Simulation summary

GGA-PBE run on Fe3CoPtNi (P4mm) finished: magnetization M = 1.80 μB/atom